Computed values

BiSbSeTe2 (P21/m); DFT-PBE (remark: doubtful: it includes the strain energy of another functional's geometry); E$_{form}$: -0.2 eV per atom
ordered Sn$_{0.5}$Ge$_{0.5}$O$_{2}$ (Pmmm); DFT-r2SCAN (remark: doubtful: it includes the strain energy of another functional's geometry); E$_{form}$: -1.8 eV per atom
ilmenite NiTiO3 (R-3); BLYP (remark: not the ground state; doubtful: it includes the strain energy of another functional's geometry); E$_{form}$: -2.2 eV per atom; vs experiment: formation enthalpy = -1202.4 kJ/mol (298 K)
ordered W$_{0.5}$Mo$_{0.5}$Si$_{2}$ (Cmme); rev-vdW-DF2 (remark: doubtful: it includes the strain energy of another functional's geometry); E$_{form}$: -0.3 eV per atom